When MgZn7S6Se2 in P3m1 is calculated with DFT (LDA), the calculated minimum vertical band gap is 1.380 eV.
When LuScTi4Co6 in I4/mmm (at 2.5 GPa) is calculated with DFT (PBEsol) (remark: without LO-TO splitting), the highest Γ-point phonon frequency is 303 cm⁻¹.
When ordered Hf0.5Zr0.5N in P-3m1 is calculated with SevenNet-0 (machine-learned potential), the cell volume per atom is 12.0 Å^3/atom.
We ran vdW-DF2 on CaSn2N2 in R-3m and found that its calculated minimum vertical band gap is 1.034 eV.